Simulation summary

Crystal & Space group & Theory & Density of states within about 0.2 eV of the Fermi level [states/eV per atom] \\
\hline
NbSi2CGe2 & P3m1, trigonal & LDA & 0.416 \\